| Compound | Space group | System | Method | Computed band gap [eV] |
|---|---|---|---|---|
| HgB2C8N8 | P-3m1 | - | HSE12+SOC | 6.92 |
| Co4NiAl5 | P4/mmm | (110) surface, 8.0 Å film | HSEsol | 0.00 |